First-principles data

Cu2CdTiS4 (space group I-42m) by DFT-LDA (remark: doubtful: it includes the strain energy of another functional's geometry) -> enthalpy of formation -0.8 eV atom⁻¹
3R-MoSSe (space group R3m), +1.5% biaxial strain in the (0001) plane, other dimensions held by PET-OMat-S+D3(BJ) (machine-learned potential) -> total energy per atom referenced to zero strain 6.003 meV/atom, mean in-plane stress (negative in compression) 3.453 GPa
Hf3TaRh2 (space group P4/mmm) by WC -> DOS near E_F (about ±0.2 eV) 0.655 states/eV per atom
Na2MoBr6 (space group R-3), -1.5% axial strain in the [11-20] direction by rVV10 -> volume per atom 28 A^3/atom
Mo3S5Se (space group P3m1) by DFT-LDA -> theoretical direct gap E_g,dir 1.332 eV
Ga2PbBr6 (space group R3) by rVV10 -> enthalpy of formation -1.1 eV atom⁻¹
ordered PbSe0.6Te0.4 (space group C2/m) by r2SCAN meta-GGA -> enthalpy of formation -0.6 eV atom⁻¹
molybdite (molybdenum trioxide) by mTASK -> theoretical band gap E_g 2.8 eV; vs measured: optical gap = 3.1 eV (commercial sample, approximate, optical absorption edge)
NaIrTe2 (space group P63/mmc), -0.75% biaxial strain parallel to (0001) by DFT-LDA -> total energy per atom referenced to zero strain 1.092 meV/atom, mean in-plane stress (negative in compression) -0.935 GPa
Ca2SnI6 (space group C2/m) by HSE06 hybrid DFT -> theoretical band gap E_g 3.1 eV
RuNi2Al3 (space group P-3m1) by HSE03 -> DOS near E_F (about ±0.2 eV) 0.386 states/eV per atom
Hf2TiCoV4Ge4 (space group Amm2) by SCAN+rVV10 -> DOS near E_F (about ±0.4 eV) 0.664 states/eV per atom
LuScTa2O8 (space group I-4m2) by mBJ -> conduction-band effective mass 1.56 m₀
ordered In0.25Al0.75Sb (space group Pmm2), +0.8% axial strain in the [100] direction by HSE06 hybrid DFT -> theoretical direct gap E_g,dir 1.589 eV
ScNb2Mn3 (space group P4/mmm), pressure: 2 GPa by DFT (PBEsol) -> theoretical band gap E_g 0.0 eV
Ag2Au2SnPbO4 (space group C2), -1% biaxial strain in the (001) plane by r2SCAN meta-GGA (remark: doubtful) -> average high-frequency dielectric constant 7.905, orientationally averaged refractive index in the long-wavelength limit 2.812